Computed values

According to DFT (LDA), an AlCsTe2(100) slab (space group C2/c, no. 15) (film thickness 11.1 Å) (remark: doubtful: it includes the strain energy of another functional's geometry) has a surface formation energy of 0.19 J/m2.
At the hybrid DFT (HSE06) level, a neutral Ag antisite on the Ca site (AgCa) in SnGa6AgCa2 (space group P-4m2, no. 115) (30-atom supercell, elemental reference states) (remark: doubtful: it includes the strain energy of another functional's geometry) shows a defect formation enthalpy ΔH_f of 2.60 eV.
According to DFT (LDA), Rh substituting for Cu (site 1 of 2) in Cu3AsSe4 (space group I-42m) (1 in 12) has an average DOS within approximately ±0.4 eV of the Fermi level of 0.442 states/eV per atom.
According to DFT (r2SCAN), a Sn substitutional on In (SnIn) (site 1 of 7) in In7P5Sb2 (space group P1, no. 1) (1 out of 14) has a calculated E_LUMO − E_HOMO of 0.000 eV.
At the MS0 level, the (100) surface of BeTl2SiTe4 (space group I-42m) (8.3 Å film) shows an electron affinity (EA) of 4.88 eV.
According to OFR2, a S substitutional on I (SI) in Sr2RbO6I (space group R-3, no. 148) (1 out of 4) has a total spin moment m_s of the cell of 1 μB and a largest single-site spin moment (m_max) of 0.147 μB.
According to WC, Nb2TaSi6 (space group C222, no. 21) has a calculated energy band gap of 0.00 eV.
At the rVV10+U level, wurtzite-stannite MnCu2SiSe4 shows a largest single-site spin moment (m_max) of 4.524 μB.
At the PET-OMat-S (machine-learned potential) level, NbTaC (space group Pmc21, no. 26) shows an incompressibility of 238 GPa.
According to HISS, a (010)-cut slab of HgCd2Te3 (film thickness ~14 Å, {110}-oriented with respect to the parent cubic axes) has a calculated direct gap E_g,dir of 1.878 eV.
According to SevenNet-l3i5 (machine-learned potential), Ba2SiSSe3 (space group P21/m) has an incompressibility of 17 GPa.
According to HSE06+D3(BJ), a neutral Se monovacancy (VSe) (next to 2 Al and 1 Sb) in AlSbSe4 (space group C2/m, no. 12) (36-atom supercell, elemental reference states) (remark: doubtful: it includes the strain energy of another functional's geometry) has a defect formation enthalpy ΔH_f of 0.00 eV.